According to r2SCAN, hexagonal Ca3Mg5Ag (space group P-62m) has a volume of 28 Å³/atom.

According to r2SCAN, La8IrAg2 (space group C2/m) has a volume of 31 Å³/atom.

According to r2SCAN+rVV10, rhombohedral NaTaBr6 (space group R-3) has a volume of 30 Å³/atom.

According to r2SCAN+U, FeScTeO6 (space group P42nm) has a volume of 11 Å³/atom.